Relaxed structures from a DFT study of these cases:
- H2 adsorbed on methylated amorphous SiO2 (a model of SiOCH), with 2.8 Si-CH3 and 1.4 OH per nm², carrying the product of O-H* + CoCp(CO)2 → O-Co(CO)2* + CpH
- the reaction Co(CO)2* + H2 → Co(CO)(H2)* + CO (with the co-reactant's H-H bond parted) on methylated amorphous SiO2 (a model of SiOCH), with 2.8 Si-CH3 and 1.4 OH per nm², carrying the product of O-H* + CoCp(CO)2 → O-Co(CO)2* + CpH
- the reaction Co(CO)2* + H2 → CoH(CO)2* + H* (with that H on an atom that held the fragment) on methylated amorphous SiO2 (a model of SiOCH), with 2.8 Si-CH3 and 1.4 OH per nm², carrying the product of O-H* + CoCp(CO)2 → O-Co(CO)2* + CpH

They can include metastable forms and reference structures, such as a clean host or a free molecule. Learned potentials proposed many of the starting structures, and made any amorphous part.

A slab (C6CoH19O58Si29), relaxed in r2SCAN+rVV10 with the first 34 atoms held:
113
Lattice="12.0481 0 0 -0.1842 12.0409 0 0 0 27.5" pbc="T T F"
H 6.495 8.504 6
H 1.397 2.37 6.221
H 5.891 4.253 6.189
H 11.44 11.547 6.236
O 0.269 11.59 6.618
O 0.771 2.226 6.933
O 8.161 3.645 7.092
H 10.634 4.226 7.212
Si 6.606 3.958 7.436
Si 6.571 8.685 7.449
Si 0.771 0.764 7.654
O 7.192 10.182 7.744
H 2.94 4.14 7.884
Si 9.444 3.98 8.027
O 5.941 2.668 8.148
O 7.549 7.546 8.092
O 5.076 8.57 8.086
O 2.237 0.405 8.21
O 6.488 5.182 8.481
O 9.145 0.083 8.704
O 11.695 0.874 8.784
O 9.067 5.368 8.81
O 3.884 10.753 8.875
O 9.703 2.679 8.951
Si 7.654 6.183 8.968
Si 7.948 10.878 9
Si 3.326 0.06 9.346
Si 10.2 1.178 9.301
Si 4.285 9.267 9.312
O 8.806 9.659 9.647
O 2.968 8.441 9.835
O 6.863 11.426 10.101
O 5.329 9.28 10.562
O 2.308 11.819 10.685
Si 3.019 4.299 9.331
O 3.015 5.893 9.469
O 4.472 1.164 9.662
Si 5.369 2.513 9.672
O 4.387 3.746 9.99
O 1.807 3.598 10.151
O 7.307 6.461 10.517
Si 2.85 7.024 10.581
O 6.534 2.62 10.817
O 10.328 1.088 10.903
Si 9.201 9.478 11.211
O 1.407 6.792 11.289
O 11.724 3.269 11.531
O 10.681 10.023 11.472
O 4.134 7.034 11.586
Si 1.295 3.32 11.664
O 9.02 7.964 11.717
Si 7.094 11.466 11.715
Si 10.466 2.34 11.92
O 9.038 3.158 11.862
Si 4.97 8.402 11.919
Si 7.582 2.407 12.041
Si 7.676 7.089 11.953
Si 2 0.295 12.129
O 7.942 0.843 12.064
O 8.173 10.345 12.095
O 1.954 1.929 12.215
O 0.312 11.829 12.332
O 6.409 7.963 12.516
O 1.682 4.576 12.645
O 5.864 11.272 12.745
Si 1.157 6.125 12.754
Si 11.426 10.604 12.781
O 3.979 9.252 12.87
O 8.007 5.964 13.038
O 0.266 9.356 13.292
O 2.735 11.624 13.259
O 10.764 1.828 13.409
O 11.698 6.132 13.358
O 7.091 2.75 13.549
H 9.214 3.885 13.746
O 1.931 7.177 13.74
O 10.384 11.241 13.863
Si 3.353 10.285 13.954
Si 1.132 8.481 14.348
Si 5.966 11.247 14.412
Si 10.342 0.703 14.495
O 9.177 4.279 14.628
Si 8.505 5.769 14.58
H 7.054 9.106 14.688
H 8.269 10.376 14.731
O 6.245 0.723 14.94
O 8.802 1.011 14.861
Si 7.4 1.86 14.922
Si 11.305 6.479 14.94
O 2.259 9.509 14.88
O 4.522 10.733 14.948
O 9.714 6.803 14.967
C 7.262 10.115 15.046
O 2.862 2.583 15.255
H 6.233 5.455 15.432
O 0.064 7.852 15.389
C 2.076 1.839 15.635
H 11.449 4.158 15.745
C 7.1 6.047 15.729
H 6.814 7.101 15.696
O 11.282 0.867 15.796
H 0.9 5.065 16.043
C 11.857 5.121 16.053
H 7.223 10.108 16.138
Co 0.913 0.764 16.208
C 7.245 2.77 16.506
H 6.325 3.353 16.542
H 8.092 3.418 16.709
H 7.354 5.805 16.761
C 2.195 0.011 17.053
H 11.548 5.314 17.083
H 7.186 2.014 17.293
O 2.847 11.537 17.641

A slab (C6CoH21O58Si29), relaxed in r2SCAN+rVV10 with the first 34 atoms held:
115
Lattice="12.0481 0 0 -0.1842 12.0409 0 0 0 27.5" pbc="T T F"
H 6.495 8.504 6
H 1.397 2.37 6.221
H 5.891 4.253 6.189
H 11.44 11.547 6.236
O 0.269 11.59 6.618
O 0.771 2.226 6.933
O 8.161 3.645 7.092
H 10.634 4.226 7.212
Si 6.606 3.958 7.436
Si 6.571 8.685 7.449
Si 0.771 0.764 7.654
O 7.192 10.182 7.744
H 2.94 4.14 7.884
Si 9.444 3.98 8.027
O 5.941 2.668 8.148
O 7.549 7.546 8.092
O 5.076 8.57 8.086
O 2.237 0.405 8.21
O 6.488 5.182 8.481
O 9.145 0.083 8.704
O 11.695 0.874 8.784
O 9.067 5.368 8.81
O 3.884 10.753 8.875
O 9.703 2.679 8.951
Si 7.654 6.183 8.968
Si 7.948 10.878 9
Si 3.326 0.06 9.346
Si 10.2 1.178 9.301
Si 4.285 9.267 9.312
O 8.806 9.659 9.647
O 2.968 8.441 9.835
O 6.863 11.426 10.101
O 5.329 9.28 10.562
O 2.308 11.819 10.685
Si 3.015 4.297 9.331
O 3.009 5.892 9.472
O 4.473 1.164 9.663
Si 5.369 2.515 9.672
O 4.383 3.744 9.99
O 1.8 3.597 10.148
O 7.304 6.465 10.516
Si 2.848 7.024 10.581
O 6.538 2.631 10.812
O 10.323 1.083 10.903
Si 9.202 9.481 11.211
O 1.405 6.798 11.292
O 11.725 3.254 11.543
O 10.684 10.022 11.471
O 4.133 7.034 11.585
Si 1.295 3.315 11.663
O 9.018 7.968 11.719
Si 7.093 11.467 11.715
Si 10.471 2.32 11.939
O 9.046 3.149 11.879
Si 4.967 8.402 11.918
Si 7.581 2.413 12.041
Si 7.673 7.093 11.951
Si 2.001 0.297 12.127
O 7.929 0.847 12.061
O 8.176 10.351 12.096
O 1.967 1.93 12.211
O 0.312 11.836 12.325
O 6.406 7.966 12.518
O 1.682 4.576 12.639
O 5.863 11.265 12.745
Si 1.157 6.121 12.752
Si 11.43 10.608 12.776
O 3.971 9.251 12.867
O 8.001 5.966 13.035
O 0.288 9.362 13.273
O 2.73 11.623 13.263
O 10.776 1.803 13.423
O 11.699 6.134 13.364
O 7.077 2.76 13.543
H 9.22 3.889 13.746
O 1.935 7.169 13.742
O 10.399 11.229 13.874
Si 3.353 10.286 13.952
Si 1.138 8.479 14.331
Si 5.963 11.254 14.412
Si 10.34 0.691 14.53
O 9.185 4.29 14.625
Si 8.504 5.776 14.574
H 7.052 9.117 14.71
H 8.269 10.387 14.726
O 8.778 1.002 14.823
O 6.223 0.734 14.932
Si 7.391 1.86 14.91
Si 11.297 6.495 14.939
O 2.261 9.503 14.884
O 4.523 10.725 14.948
O 9.707 6.821 14.957
C 7.265 10.13 15.053
O 2.104 2.613 15.245
H 6.236 5.455 15.432
O 0.058 7.876 15.377
C 1.569 1.717 15.704
C 7.102 6.049 15.727
H 6.812 7.102 15.698
H 11.422 4.191 15.794
O 11.18 0.83 15.871
H 0.877 5.093 16.085
C 11.834 5.158 16.083
H 7.233 10.138 16.146
Co 0.801 0.335 16.382
C 7.256 2.767 16.498
H 6.344 3.362 16.545
H 0.294 10.696 16.459
H 8.113 3.404 16.695
H 7.359 5.805 16.758
H 11.75 10.986 16.892
H 11.516 5.379 17.104
C 2.108 11.939 17.132
H 7.196 2.009 17.284
O 3.087 11.682 17.666

A slab (C6CoH21O58Si29), relaxed in r2SCAN+rVV10 with the first 34 atoms held:
115
Lattice="12.0481 0 0 -0.1842 12.0409 0 0 0 27.5" pbc="T T F"
H 6.495 8.504 6
H 1.397 2.37 6.221
H 5.891 4.253 6.189
H 11.44 11.547 6.236
O 0.269 11.59 6.618
O 0.771 2.226 6.933
O 8.161 3.645 7.092
H 10.634 4.226 7.212
Si 6.606 3.958 7.436
Si 6.571 8.685 7.449
Si 0.771 0.764 7.654
O 7.192 10.182 7.744
H 2.94 4.14 7.884
Si 9.444 3.98 8.027
O 5.941 2.668 8.148
O 7.549 7.546 8.092
O 5.076 8.57 8.086
O 2.237 0.405 8.21
O 6.488 5.182 8.481
O 9.145 0.083 8.704
O 11.695 0.874 8.784
O 9.067 5.368 8.81
O 3.884 10.753 8.875
O 9.703 2.679 8.951
Si 7.654 6.183 8.968
Si 7.948 10.878 9
Si 3.326 0.06 9.346
Si 10.2 1.178 9.301
Si 4.285 9.267 9.312
O 8.806 9.659 9.647
O 2.968 8.441 9.835
O 6.863 11.426 10.101
O 5.329 9.28 10.562
O 2.308 11.819 10.685
Si 3.018 4.298 9.332
O 3.014 5.893 9.472
O 4.473 1.164 9.663
Si 5.37 2.513 9.673
O 4.386 3.745 9.99
O 1.804 3.6 10.154
O 7.306 6.461 10.517
Si 2.849 7.024 10.582
O 6.535 2.622 10.819
O 10.327 1.085 10.903
Si 9.203 9.476 11.209
O 1.407 6.794 11.292
O 11.725 3.26 11.54
O 10.689 10.011 11.457
O 4.132 7.035 11.588
Si 1.294 3.318 11.668
O 9.021 7.963 11.717
Si 7.097 11.466 11.715
Si 10.469 2.327 11.933
O 9.044 3.154 11.867
Si 4.972 8.401 11.917
Si 7.585 2.408 12.043
Si 7.676 7.089 11.952
Si 1.997 0.297 12.127
O 7.941 0.843 12.064
O 8.175 10.344 12.092
O 1.963 1.931 12.217
O 0.309 11.832 12.325
O 6.41 7.963 12.516
O 1.681 4.577 12.647
O 5.865 11.274 12.745
Si 1.157 6.126 12.756
Si 11.425 10.602 12.766
O 3.984 9.256 12.868
O 8.004 5.965 13.04
O 0.278 9.362 13.282
O 2.725 11.624 13.264
O 10.765 1.814 13.419
O 11.699 6.138 13.365
O 7.095 2.751 13.551
O 1.932 7.177 13.743
H 9.225 3.891 13.755
O 10.365 11.224 13.835
Si 3.358 10.289 13.949
Si 1.136 8.487 14.341
Si 5.968 11.252 14.411
Si 10.359 0.682 14.513
O 9.186 4.293 14.633
Si 8.507 5.78 14.58
H 7.043 9.105 14.684
H 8.264 10.368 14.713
O 6.25 0.727 14.943
O 8.808 1.007 14.857
Si 7.414 1.857 14.921
Si 11.302 6.494 14.944
O 2.27 9.506 14.877
O 4.521 10.742 14.948
O 9.712 6.823 14.961
C 7.26 10.113 15.04
H 6.238 5.468 15.442
O 0.064 7.872 15.387
C 7.108 6.057 15.735
H 6.825 7.111 15.709
O 11.308 0.792 15.788
H 11.445 4.183 15.774
H 0.888 5.1 16.084
C 11.844 5.151 16.076
H 7.233 10.107 16.132
H 1.322 0.909 16.26
H 1.827 0.35 16.458
C 7.266 2.771 16.505
H 6.353 3.365 16.544
H 8.12 3.41 16.705
Co 0.09 11.588 16.658
H 7.367 5.81 16.765
C 10.851 10.479 16.867
O 9.992 9.745 17.025
H 11.519 5.357 17.098
H 7.201 2.017 17.293
C 1.11 10.503 17.523
O 1.761 9.762 18.104

A slab (C6CoH19O58Si29), relaxed in r2SCAN+rVV10 with the first 34 atoms held:
113
Lattice="12.0481 0 0 -0.1842 12.0409 0 0 0 27.5" pbc="T T F"
H 6.495 8.504 6
H 1.397 2.37 6.221
H 5.891 4.253 6.189
H 11.44 11.547 6.236
O 0.269 11.59 6.618
O 0.771 2.226 6.933
O 8.161 3.645 7.092
H 10.634 4.226 7.212
Si 6.606 3.958 7.436
Si 6.571 8.685 7.449
Si 0.771 0.764 7.654
O 7.192 10.182 7.744
H 2.94 4.14 7.884
Si 9.444 3.98 8.027
O 5.941 2.668 8.148
O 7.549 7.546 8.092
O 5.076 8.57 8.086
O 2.237 0.405 8.21
O 6.488 5.182 8.481
O 9.145 0.083 8.704
O 11.695 0.874 8.784
O 9.067 5.368 8.81
O 3.884 10.753 8.875
O 9.703 2.679 8.951
Si 7.654 6.183 8.968
Si 7.948 10.878 9
Si 3.326 0.06 9.346
Si 10.2 1.178 9.301
Si 4.285 9.267 9.312
O 8.806 9.659 9.647
O 2.968 8.441 9.835
O 6.863 11.426 10.101
O 5.329 9.28 10.562
O 2.308 11.819 10.685
Si 3.017 4.298 9.331
O 3.011 5.893 9.47
O 4.472 1.164 9.662
Si 5.368 2.514 9.671
O 4.386 3.747 9.99
O 1.805 3.597 10.151
O 7.307 6.462 10.517
Si 2.849 7.024 10.581
O 6.532 2.622 10.817
O 10.325 1.087 10.902
Si 9.203 9.479 11.211
O 1.406 6.793 11.291
O 11.725 3.265 11.533
O 10.682 10.025 11.475
O 4.134 7.033 11.585
Si 1.296 3.318 11.665
O 9.021 7.966 11.718
Si 7.094 11.466 11.715
Si 10.464 2.338 11.92
O 9.037 3.158 11.858
Si 4.97 8.401 11.918
Si 7.58 2.41 12.041
Si 7.676 7.09 11.953
Si 2.002 0.296 12.13
O 7.937 0.844 12.065
O 8.177 10.349 12.095
O 1.961 1.93 12.218
O 0.313 11.833 12.333
O 6.409 7.963 12.516
O 1.682 4.575 12.645
O 5.864 11.264 12.743
Si 1.155 6.123 12.754
Si 11.431 10.605 12.782
O 3.978 9.252 12.866
O 8.005 5.964 13.037
O 0.277 9.358 13.287
O 2.735 11.623 13.262
O 10.756 1.824 13.408
O 11.696 6.131 13.36
O 7.091 2.754 13.548
H 9.215 3.886 13.749
O 1.931 7.172 13.742
O 10.392 11.236 13.873
Si 3.356 10.284 13.952
Si 1.135 8.48 14.346
Si 5.968 11.244 14.41
Si 10.34 0.7 14.496
O 9.178 4.282 14.629
Si 8.503 5.772 14.579
H 7.057 9.105 14.698
H 8.273 10.375 14.726
O 6.244 0.723 14.928
O 8.799 1.01 14.859
Si 7.397 1.859 14.92
Si 11.301 6.485 14.941
O 2.267 9.502 14.878
O 4.526 10.725 14.949
O 9.711 6.81 14.963
C 7.267 10.117 15.048
H 6.233 5.454 15.433
O 0.06 7.861 15.384
C 7.099 6.048 15.729
H 6.811 7.101 15.697
O 11.282 0.887 15.792
H 11.423 4.175 15.78
H 0.89 5.066 16.047
C 11.847 5.137 16.067
H 7.232 10.118 16.14
Co 0.806 0.484 16.391
C 7.24 2.766 16.505
H 6.321 3.35 16.541
C 2.444 0.907 16.619
H 8.088 3.412 16.712
O 3.536 1.222 16.762
H 7.354 5.806 16.761
H 11.553 5.354 17.096
C 0.986 11.1 17.211
H 7.177 2.009 17.29
O 1.204 10.137 17.792

A slab (C6CoH21O58Si29), relaxed in r2SCAN+rVV10 with the first 34 atoms held:
115
Lattice="12.0481 0 0 -0.1842 12.0409 0 0 0 27.5" pbc="T T F"
H 6.495 8.504 6
H 1.397 2.37 6.221
H 5.891 4.253 6.189
H 11.44 11.547 6.236
O 0.269 11.59 6.618
O 0.771 2.226 6.933
O 8.161 3.645 7.092
H 10.634 4.226 7.212
Si 6.606 3.958 7.436
Si 6.571 8.685 7.449
Si 0.771 0.764 7.654
O 7.192 10.182 7.744
H 2.94 4.14 7.884
Si 9.444 3.98 8.027
O 5.941 2.668 8.148
O 7.549 7.546 8.092
O 5.076 8.57 8.086
O 2.237 0.405 8.21
O 6.488 5.182 8.481
O 9.145 0.083 8.704
O 11.695 0.874 8.784
O 9.067 5.368 8.81
O 3.884 10.753 8.875
O 9.703 2.679 8.951
Si 7.654 6.183 8.968
Si 7.948 10.878 9
Si 3.326 0.06 9.346
Si 10.2 1.178 9.301
Si 4.285 9.267 9.312
O 8.806 9.659 9.647
O 2.968 8.441 9.835
O 6.863 11.426 10.101
O 5.329 9.28 10.562
O 2.308 11.819 10.685
Si 3.01 4.302 9.33
O 3.013 5.897 9.463
O 4.474 1.162 9.658
Si 5.36 2.515 9.666
O 4.377 3.744 9.989
O 1.791 3.614 10.149
O 7.31 6.461 10.517
Si 2.85 7.023 10.579
O 6.533 2.623 10.803
O 10.32 1.093 10.906
Si 9.197 9.483 11.215
O 1.409 6.792 11.29
O 10.669 10.04 11.495
O 11.729 3.262 11.554
O 4.139 7.027 11.577
Si 1.305 3.32 11.669
O 9.017 7.97 11.722
Si 7.086 11.467 11.714
Si 10.459 2.348 11.917
O 9.03 3.162 11.861
Si 4.968 8.398 11.918
Si 7.57 2.414 12.031
Si 7.675 7.088 11.954
Si 2.009 0.298 12.133
O 7.927 0.847 12.075
O 8.175 10.357 12.1
O 1.981 1.932 12.191
O 0.309 11.841 12.304
O 6.41 7.962 12.516
O 1.686 4.578 12.647
O 5.854 11.257 12.735
Si 1.155 6.124 12.754
Si 11.446 10.618 12.785
O 3.975 9.235 12.874
O 8.006 5.959 13.036
O 2.743 11.598 13.24
O 0.27 9.367 13.298
O 10.722 1.838 13.422
O 11.691 6.129 13.351
O 7.06 2.767 13.53
O 1.922 7.176 13.743
H 9.204 3.884 13.763
O 10.427 11.267 13.907
Si 3.346 10.272 13.958
Si 1.128 8.481 14.356
Si 5.949 11.237 14.401
Si 10.262 0.71 14.464
O 9.143 4.267 14.647
Si 8.49 5.77 14.583
H 1.096 0.993 14.658
H 7.054 9.112 14.703
H 8.27 10.379 14.717
O 6.204 0.719 14.909
O 8.741 1.026 14.869
Si 7.322 1.879 14.904
Si 11.299 6.477 14.934
O 2.259 9.497 14.887
O 4.525 10.7 14.949
O 9.706 6.796 14.961
C 7.264 10.127 15.043
O 3.516 2.301 15.41
H 6.212 5.478 15.43
O 0.047 7.854 15.382
C 2.455 1.957 15.703
H 11.476 4.151 15.708
C 7.084 6.062 15.726
H 6.806 7.117 15.692
O 11.078 0.899 15.91
C 11.849 5.119 16.044
Co 0.885 1.496 16.062
H 0.894 5.074 16.061
H 7.231 10.135 16.136
C 7.151 2.781 16.489
H 6.22 3.348 16.507
H 10.512 1.167 16.64
H 7.981 3.446 16.706
H 7.332 5.821 16.76
H 11.514 5.286 17.07
H 7.079 2.026 17.276
C 0.894 2.128 17.69
O 1.023 2.579 18.74

A slab (C6CoH21O58Si29), relaxed in r2SCAN+rVV10 with the first 34 atoms held:
115
Lattice="12.0481 0 0 -0.1842 12.0409 0 0 0 27.5" pbc="T T F"
H 6.495 8.504 6
H 1.397 2.37 6.221
H 5.891 4.253 6.189
H 11.44 11.547 6.236
O 0.269 11.59 6.618
O 0.771 2.226 6.933
O 8.161 3.645 7.092
H 10.634 4.226 7.212
Si 6.606 3.958 7.436
Si 6.571 8.685 7.449
Si 0.771 0.764 7.654
O 7.192 10.182 7.744
H 2.94 4.14 7.884
Si 9.444 3.98 8.027
O 5.941 2.668 8.148
O 7.549 7.546 8.092
O 5.076 8.57 8.086
O 2.237 0.405 8.21
O 6.488 5.182 8.481
O 9.145 0.083 8.704
O 11.695 0.874 8.784
O 9.067 5.368 8.81
O 3.884 10.753 8.875
O 9.703 2.679 8.951
Si 7.654 6.183 8.968
Si 7.948 10.878 9
Si 3.326 0.06 9.346
Si 10.2 1.178 9.301
Si 4.285 9.267 9.312
O 8.806 9.659 9.647
O 2.968 8.441 9.835
O 6.863 11.426 10.101
O 5.329 9.28 10.562
O 2.308 11.819 10.685
Si 3.015 4.297 9.331
O 3.008 5.892 9.472
O 4.473 1.164 9.663
Si 5.369 2.515 9.672
O 4.383 3.745 9.99
O 1.801 3.596 10.149
O 7.304 6.465 10.516
Si 2.847 7.024 10.582
O 6.537 2.63 10.813
O 10.323 1.083 10.903
Si 9.202 9.481 11.211
O 1.405 6.798 11.294
O 11.725 3.254 11.542
O 10.683 10.022 11.47
O 4.133 7.034 11.585
Si 1.295 3.315 11.664
O 9.018 7.968 11.719
Si 7.093 11.466 11.715
Si 10.47 2.32 11.938
O 9.046 3.149 11.879
Si 4.967 8.402 11.918
Si 7.581 2.412 12.041
Si 7.672 7.093 11.951
Si 2.002 0.297 12.128
O 7.93 0.846 12.062
O 8.177 10.35 12.096
O 1.967 1.93 12.212
O 0.312 11.836 12.325
O 6.406 7.966 12.518
O 1.681 4.576 12.64
O 5.863 11.265 12.745
Si 1.157 6.121 12.754
Si 11.43 10.609 12.775
O 3.97 9.251 12.866
O 8 5.965 13.034
O 0.289 9.363 13.271
O 2.73 11.624 13.264
O 10.776 1.804 13.422
O 11.699 6.134 13.365
O 7.079 2.759 13.544
H 9.221 3.89 13.747
O 1.935 7.169 13.744
O 10.401 11.23 13.874
Si 3.353 10.286 13.952
Si 1.138 8.48 14.33
Si 5.964 11.251 14.411
Si 10.342 0.693 14.53
O 9.186 4.293 14.625
Si 8.503 5.777 14.573
H 7.054 9.115 14.707
H 8.27 10.385 14.725
O 8.781 1.003 14.826
O 6.226 0.731 14.933
Si 7.392 1.859 14.911
Si 11.295 6.498 14.94
O 2.261 9.505 14.884
O 4.524 10.723 14.947
O 9.705 6.824 14.955
C 7.267 10.128 15.052
O 2.1 2.654 15.261
H 6.237 5.451 15.433
O 0.056 7.879 15.376
C 1.568 1.75 15.71
C 7.1 6.049 15.727
H 6.808 7.1 15.695
H 11.42 4.197 15.801
O 11.185 0.833 15.869
H 0.872 5.102 16.094
C 11.83 5.164 16.088
H 7.235 10.134 16.144
Co 0.81 0.357 16.378
H 0.314 10.721 16.4
C 7.255 2.766 16.499
H 6.339 3.355 16.547
H 8.108 3.409 16.694
H 7.359 5.808 16.758
H 11.801 10.984 16.892
H 11.508 5.388 17.108
C 2.121 11.971 17.128
H 7.201 2.009 17.285
O 3.101 11.722 17.661

A slab (C6CoH21O58Si29), relaxed in r2SCAN+rVV10 with the first 34 atoms held:
115
Lattice="12.0481 0 0 -0.1842 12.0409 0 0 0 27.5" pbc="T T F"
H 6.495 8.504 6
H 1.397 2.37 6.221
H 5.891 4.253 6.189
H 11.44 11.547 6.236
O 0.269 11.59 6.618
O 0.771 2.226 6.933
O 8.161 3.645 7.092
H 10.634 4.226 7.212
Si 6.606 3.958 7.436
Si 6.571 8.685 7.449
Si 0.771 0.764 7.654
O 7.192 10.182 7.744
H 2.94 4.14 7.884
Si 9.444 3.98 8.027
O 5.941 2.668 8.148
O 7.549 7.546 8.092
O 5.076 8.57 8.086
O 2.237 0.405 8.21
O 6.488 5.182 8.481
O 9.145 0.083 8.704
O 11.695 0.874 8.784
O 9.067 5.368 8.81
O 3.884 10.753 8.875
O 9.703 2.679 8.951
Si 7.654 6.183 8.968
Si 7.948 10.878 9
Si 3.326 0.06 9.346
Si 10.2 1.178 9.301
Si 4.285 9.267 9.312
O 8.806 9.659 9.647
O 2.968 8.441 9.835
O 6.863 11.426 10.101
O 5.329 9.28 10.562
O 2.308 11.819 10.685
Si 3.015 4.297 9.331
O 3.011 5.892 9.472
O 4.474 1.163 9.663
Si 5.369 2.515 9.672
O 4.383 3.744 9.99
O 1.8 3.598 10.148
O 7.304 6.465 10.516
Si 2.848 7.024 10.581
O 6.538 2.631 10.812
O 10.323 1.083 10.903
Si 9.202 9.481 11.211
O 1.405 6.796 11.292
O 11.725 3.254 11.542
O 10.683 10.022 11.471
O 4.132 7.035 11.586
Si 1.295 3.315 11.663
O 9.018 7.968 11.719
Si 7.092 11.467 11.715
Si 10.47 2.32 11.939
O 9.046 3.149 11.879
Si 4.967 8.403 11.918
Si 7.581 2.413 12.041
Si 7.672 7.093 11.951
Si 2.001 0.297 12.127
O 7.929 0.847 12.061
O 8.176 10.351 12.096
O 1.967 1.929 12.21
O 0.312 11.835 12.324
O 6.407 7.967 12.518
O 1.682 4.575 12.64
O 5.863 11.266 12.746
Si 1.157 6.12 12.752
Si 11.429 10.608 12.776
O 3.971 9.252 12.867
O 8.001 5.966 13.035
O 0.287 9.362 13.272
O 2.729 11.624 13.263
O 10.777 1.803 13.422
O 11.699 6.135 13.363
O 7.078 2.76 13.544
H 9.219 3.889 13.745
O 1.935 7.169 13.742
O 10.401 11.23 13.875
Si 3.353 10.287 13.953
Si 1.138 8.479 14.33
Si 5.962 11.254 14.412
Si 10.342 0.692 14.531
O 9.185 4.29 14.623
Si 8.504 5.776 14.574
H 7.046 9.116 14.72
H 8.267 10.382 14.72
O 8.78 1.003 14.824
O 6.224 0.735 14.932
Si 7.392 1.86 14.91
Si 11.297 6.494 14.939
O 2.26 9.504 14.883
O 4.522 10.726 14.948
O 9.707 6.821 14.957
C 7.264 10.131 15.055
O 2.135 2.609 15.26
H 6.236 5.454 15.432
O 0.059 7.875 15.377
C 1.584 1.72 15.714
C 7.102 6.048 15.728
H 6.812 7.101 15.699
H 11.422 4.19 15.789
O 11.185 0.834 15.87
H 0.877 5.091 16.082
C 11.834 5.156 16.08
H 7.239 10.147 16.147
Co 0.803 0.342 16.39
H 0.291 10.714 16.4
C 7.259 2.767 16.499
H 6.347 3.363 16.547
H 8.116 3.404 16.695
H 7.36 5.804 16.758
H 11.788 10.978 16.903
H 11.516 5.374 17.102
C 2.107 11.938 17.142
H 7.198 2.01 17.284
O 3.086 11.672 17.67

A slab (C6CoH19O58Si29), relaxed in r2SCAN+rVV10 with the first 34 atoms held:
113
Lattice="12.0481 0 0 -0.1842 12.0409 0 0 0 27.5" pbc="T T F"
H 6.495 8.504 6
H 1.397 2.37 6.221
H 5.891 4.253 6.189
H 11.44 11.547 6.236
O 0.269 11.59 6.618
O 0.771 2.226 6.933
O 8.161 3.645 7.092
H 10.634 4.226 7.212
Si 6.606 3.958 7.436
Si 6.571 8.685 7.449
Si 0.771 0.764 7.654
O 7.192 10.182 7.744
H 2.94 4.14 7.884
Si 9.444 3.98 8.027
O 5.941 2.668 8.148
O 7.549 7.546 8.092
O 5.076 8.57 8.086
O 2.237 0.405 8.21
O 6.488 5.182 8.481
O 9.145 0.083 8.704
O 11.695 0.874 8.784
O 9.067 5.368 8.81
O 3.884 10.753 8.875
O 9.703 2.679 8.951
Si 7.654 6.183 8.968
Si 7.948 10.878 9
Si 3.326 0.06 9.346
Si 10.2 1.178 9.301
Si 4.285 9.267 9.312
O 8.806 9.659 9.647
O 2.968 8.441 9.835
O 6.863 11.426 10.101
O 5.329 9.28 10.562
O 2.308 11.819 10.685
Si 3.019 4.299 9.331
O 3.015 5.893 9.469
O 4.472 1.164 9.662
Si 5.369 2.513 9.671
O 4.387 3.746 9.99
O 1.807 3.599 10.151
O 7.307 6.461 10.517
Si 2.85 7.024 10.581
O 6.534 2.62 10.816
O 10.328 1.089 10.903
Si 9.202 9.478 11.211
O 1.407 6.792 11.289
O 11.725 3.269 11.531
O 10.681 10.023 11.472
O 4.134 7.035 11.586
Si 1.296 3.32 11.665
O 9.021 7.965 11.717
Si 7.094 11.466 11.715
Si 10.467 2.339 11.921
O 9.039 3.158 11.863
Si 4.97 8.402 11.919
Si 7.582 2.408 12.041
Si 7.676 7.089 11.953
Si 1.999 0.295 12.128
O 7.942 0.843 12.064
O 8.173 10.345 12.095
O 1.954 1.929 12.215
O 0.312 11.829 12.332
O 6.41 7.963 12.516
O 1.682 4.576 12.646
O 5.864 11.273 12.746
Si 1.157 6.125 12.753
Si 11.426 10.604 12.781
O 3.98 9.252 12.871
O 8.007 5.965 13.038
O 0.266 9.356 13.294
O 2.734 11.623 13.258
O 10.766 1.827 13.41
O 11.698 6.133 13.358
O 7.09 2.751 13.547
H 9.212 3.886 13.743
O 1.931 7.178 13.739
O 10.383 11.241 13.863
Si 3.353 10.285 13.954
Si 1.132 8.48 14.349
Si 5.965 11.249 14.412
Si 10.341 0.703 14.495
O 9.178 4.278 14.625
Si 8.505 5.769 14.579
H 7.051 9.107 14.694
H 8.268 10.376 14.727
O 6.243 0.725 14.941
O 8.799 1.011 14.858
Si 7.398 1.862 14.921
Si 11.306 6.477 14.941
O 2.26 9.508 14.88
O 4.521 10.735 14.949
O 9.715 6.802 14.968
C 7.262 10.118 15.047
O 2.874 2.48 15.258
H 6.235 5.452 15.433
O 0.065 7.851 15.39
C 2.079 1.749 15.641
H 11.443 4.157 15.746
C 7.1 6.047 15.728
H 6.812 7.099 15.693
O 11.273 0.866 15.801
H 0.901 5.056 16.036
C 11.857 5.118 16.051
H 7.227 10.116 16.14
Co 0.898 0.698 16.219
C 7.247 2.771 16.505
H 6.324 3.351 16.545
H 8.092 3.423 16.705
H 7.355 5.808 16.761
H 11.555 5.313 17.083
C 1.981 11.952 17.061
H 7.193 2.016 17.293
O 2.804 11.413 17.646
